methylated a-SiO₂ representing SiOCH, with surface densities of 2.8 nm⁻² for Si-CH₃ and 1.4 nm⁻² for OH, reaction OH* + BuCCH → C6H9* + H2O (BuCCH = 1-hexyne), A = 1.45 nm², P = 10 Pa by transition-state theory on optB88-vdW//r2SCAN+rVV10 (remark: r2SCAN+rVV10 missed its lab check on sticking probabilities; one patch of a glass that a learned potential made; the slab may have a lower form; with estimated vibrations) -> log10 of the net turnover frequency in s⁻¹ at 150 °C, neglecting competing reactions -16.6, log10 of the net turnover frequency in s⁻¹ at 250 °C, neglecting competing reactions -13.6, log10 of the net turnover frequency in s⁻¹ at 350 °C, neglecting competing reactions -11.6, log10 of the net turnover frequency in s⁻¹ at 450 °C, neglecting competing reactions -10.1
gas-phase DEA pathway of AsO(OH) with AsO⁻ as the ionic fragment and OH as the neutral fragment by PBE0-D3(BJ)//ωB97X-D3(BJ) (remark: not checked against measurements) -> thermodynamic threshold energy at 0 K 2.45 eV
gaseous Ga(iBu)Cl2 by PBE0-D3(BJ) -> dipole moment μ 3.47 D, energy of the highest occupied molecular orbital -8.29 eV, theoretical ΔE_HOMO-LUMO 7.18 eV, zero-point vibrational energy (ZPVE) 326.3 kJ/mol, standard molar entropy at 298 K 424 J/(mol K), harmonic wavenumber of the most intense infrared absorption 420 cm-1
ZnO (P63mc) with Ti on 2.08% of the Zn sites (8.8×10²⁰ cm⁻³), periodic array of neutral dopants, at the undoped r2SCAN lattice, no spin-orbit coupling by LAK on r2SCAN geometries (remark: not checked against measurements) -> mean energy of the lowest Ti d level in the conduction band (above the valence band edge) 3.06 eV, bottom of the lowest Ti d level in the conduction band (above the valence band edge) 3.00 eV, top of the lowest Ti d level in the conduction band (above the valence band edge) 3.07 eV, filling of the lowest Ti d level in the conduction band 1 %, share on Ti of the lowest Ti d level in the conduction band 80 %
polar orthorhombic (Pca21) Hf0.5Zr0.5O2 with uncompensated vacancies on 1.56% of the O sites, (111) film at -2% biaxial strain, one quasi-random Hf16Zr16O63 cell, single domain, axis 1 the long one and 3 along the polarization as counted from fluorite by r2SCAN+rVV10 (remark: not checked against measurements) -> e33 -2.18 C/m², e31 -1.23 C/m², e32 -1.76 C/m², e15 -0.16 C/m², e24 0.71 C/m²
reaction SnH(SiH₃)(g) + e⁻ → Sn(SiH₃)⁺(g) + H(g) + 2e⁻ by CCSD(T)//ωB97X-D3(BJ) (remark: not checked against measurements) -> thermodynamic threshold energy at 0 K 9.70 eV
AlOF (amorphous), reaction Al(CH3)2* + F* + CH4(g) → Al(CH3)3* + HF(g) at a top Al atom (originally bonded to 4 F and 2 O), on a reconstructed surface, cell area 1.39 nm² by HSE06-D3(BJ)//r2SCAN+rVV10 (remark: not checked against measurements; a state may be metastable; one site of one small amorphous model) -> reaction energy of the ligand's uptake 3.75 eV
gaseous tetrakis(dimethylamido)hafnium (Hf(NMe2)4), C atom (bonded to 3 H and N; one of 8 alike), isolated molecule by r2SCAN+rVV10 -> d_min(C–H) 1.09 angstrom, longest C–H bond 1.10 angstrom, d(C–N) 1.44 angstrom
the aqueous cleavage of the Ti-O bond of Ti(OH)3-OTi(OH)3 (a cluster model of TiO2) by H2PO4⁻, 3 further explicit waters, etchant at 1 mol/L, a path on which the metal first binds the new group by ωB97M-V/SMD//B3LYP-D4 (remark: this method missed its lab check; the metal has fewer neighbors than in many solids, so may react far more easily than its film; the metal may hold too few waters; ωB97M-V's barriers on metals are below measured ones; forms with a further bridge, which can be much lower, were left out) -> gas-phase electronic contribution to the activation free energy at 25 °C 130.5 kJ/mol, continuum solvation correction ΔΔG_solv to the free-energy barrier at 25 °C -61.6 kJ/mol, ZPE contribution to ΔG‡ at 25 °C -11.6 kJ/mol, thermal contribution to the activation enthalpy (excluding zero-point energy) at 25 °C -4.3 kJ/mol, entropic component of the activation free energy (−TΔS, 25 °C) 7.3 kJ/mol
reaction TiCl₃Br(g) + e⁻ → TiCl₃⁻(g) + Br(g) by CCSD(T)//ωB97X-D3(BJ) (remark: not checked against measurements; some of this molecule's thresholds have a large triples correction) -> thermodynamic threshold energy at 0 K 1.34 eV
aqueous half-reaction [Fe(C6H5O7)(H2O)3] + e⁻ ⇌ [Fe(C6H5O7)(H2O)3]⁻, ligand, in any protonation state: citrate by r2SCAN-D4/SMD//B3LYP-D4 with no outer waters and a literature proton hydration energy (remark: the same calculation in ωB97M-V/SMD missed its lab check; the method's mean absolute error on like measurements is 0.26 V) -> standard redox potential (vs. SHE) -0.12 V
(011̄2) InF₃, reaction In* + 3 F* + HI(g) → In vacancy + InF2I(g) + HF(g) at a top In atom (originally bonded to 6 F), simulation cell with a 1.17 nm² cross-section parallel to the surface by RPBE//r2SCAN+rVV10 (remark: r2SCAN+rVV10 missed its lab check on which materials etch) -> overall reaction energy, normalised to the number of atoms removed 2.35 eV